DFT results

interstitial F in amorphous InGaZnO4 of low density (5.24 g/cm³), charge -1, as a fluoride ion, with F bonded to Ga at 1.85 Å, Zn at 2.17 Å by r²SCAN (remark: a learned potential made the glass) -> highest harmonic LVM wavenumber of the defect in a rigid host 480 1/cm, Bader charge of that F -0.80 e